DFT results

Crystal & Space group & Case & Theory & Mean atomic volume [A^3/atom] \\
\hline
NaGaAs & C2/m & biaxial ε_∥ = -2%, (001) plane & GGA-PBEsol & 23 \\